{"formula": "BaCaAu4", "sg": "P6/mmm", "xc": "r2SCAN", "calculated band gap with spin-orbit coupling [eV]": 0.00}
{"formula": "IrPd2Al8", "sg": "#12", "case": "Mössbauer signal from 193Ir nuclei", "xc": "r2SCAN", "isomer shift against Ir metal (Ir) [mm/s]": 0.77}
{"formula": "Ba3Sr5Ti8O24", "sg": "P4/mmm", "xc": "r²SCAN+SOC", "valence spin splitting [meV]": 0.00, "valence spin splitting coefficient α [eV Å]": 0.00, "conduction spin splitting [meV]": 0.00, "conduction spin splitting coefficient α [eV Å]": 0.00}
{"formula": "MgCo2Cl6", "sg": "#12", "xc": "r²SCAN+U+rVV10", "quadrupole coupling size (Co) [MHz]": 6.92, "highest NQR line (Co) [MHz]": 1.48}
{"formula": "K2WCl6", "sg": "#12", "xc": "HSE06", "calculated band gap [eV]": 1.30}
{"formula": "Cd2PCl", "sg": "#122", "xc": "HSE06", "calculated least direct gap [eV]": 2.04, "calculated band gap with spin-orbit coupling [eV]": 1.96}
{"formula": "Ag3Mn(PO4)2", "sg": "#2", "xc": "r²SCAN+U", "shear modulus [GPa]": 32.8, "Young's modulus [GPa]": 88.3, "Poisson ratio": 0.34, "density [g/cm³]": 5.54, "hydrostatic bulk modulus [GPa]": 92.6, "universal anisotropy index": 0.60}
{"formula": "Ca2CoSi", "sg": "R3m", "xc": "r²SCAN+rVV10", "electrons per atom (filled shells, Co 3d)": 8.1, "band centre from the Fermi level (filled shells, Co 3d) [eV]": -1.56, "electrons per atom (filled shells, Si 3p)": 3.6, "band centre from the Fermi level (filled shells, Si 3p) [eV]": -2.73}